DFT results

Ga$_3$IrMg$_3$Ge$_2$ (space group P$\bar{6}$2m, No. 189); r2SCAN meta-GGA; interband ε2 (3 eV): 22; interband ε2 (5 eV): 7.7
PtPd$_2$RhGe$_2$ (space group Pmc2$_1$, No. 26); r2SCAN meta-GGA; interband ε2 (0.5 eV): 61; interband ε2 (0.75 eV): 40; interband ε2 (1 eV): 32; interband ε2 (1.25 eV): 35; interband ε2 (1.5 eV): 28; interband ε2 (2 eV): 20
Mo$_5$V$_2$ (space group C2/m, No. 12); r2SCAN meta-GGA; interband ε2 (3 eV): 21; interband ε2 (5 eV): 17
Co$_5$TiY$_4$ (space group P4/mmm, No. 123); r2SCAN meta-GGA; interband ε2 (3 eV): 15; interband ε2 (5 eV): 7.9
SnPdSc (space group P$\bar{6}$2c, No. 190); r2SCAN meta-GGA; interband ε2 (0.5 eV): 21; interband ε2 (0.75 eV): 18; interband ε2 (1 eV): 35; interband ε2 (1.25 eV): 29; interband ε2 (1.5 eV): 26; interband ε2 (2 eV): 24
MgTi2In3 (space group P4/mmm); r2SCAN meta-GGA; interband ε2 (0.5 eV): 50; interband ε2 (0.75 eV): 55; interband ε2 (1 eV): 34; interband ε2 (1.25 eV): 29; interband ε2 (1.5 eV): 23; interband ε2 (2 eV): 27
GaHo (space group Cmcm, No. 63); r2SCAN meta-GGA; interband ε2 (0.5 eV): 28; interband ε2 (0.75 eV): 28; interband ε2 (1 eV): 24; interband ε2 (1.25 eV): 19; interband ε2 (1.5 eV): 19; interband ε2 (2 eV): 15
Ag$_2$Yb (space group I4/mmm, No. 139); r2SCAN meta-GGA; interband ε2 (0.5 eV): 65; interband ε2 (0.75 eV): 35; interband ε2 (1 eV): 24; interband ε2 (1.25 eV): 23; interband ε2 (1.5 eV): 27; interband ε2 (2 eV): 9.0
GaAgZr$_2$ (space group Fm$\bar{3}$m, No. 225); r2SCAN meta-GGA; interband ε2 (0.5 eV): 49; interband ε2 (0.75 eV): 35; interband ε2 (1 eV): 42; interband ε2 (1.25 eV): 31; interband ε2 (1.5 eV): 24; interband ε2 (2 eV): 23
ZnMoZr$_6$ (space group I4/mmm, No. 139); r2SCAN meta-GGA; interband ε2 (0.5 eV): 90; interband ε2 (0.75 eV): 66; interband ε2 (1 eV): 52; interband ε2 (1.25 eV): 44; interband ε2 (1.5 eV): 32; interband ε2 (2 eV): 22
Zn$_6$SrBa$_2$ (space group P6/mmm, No. 191); r2SCAN meta-GGA; interband ε2 (0.5 eV): 57; interband ε2 (0.75 eV): 39; interband ε2 (1 eV): 32; interband ε2 (1.25 eV): 22; interband ε2 (1.5 eV): 15; interband ε2 (2 eV): 7.6
LaNi2Zn (space group R-3m); r2SCAN meta-GGA; interband ε2 (3 eV): 12; interband ε2 (5 eV): 4.6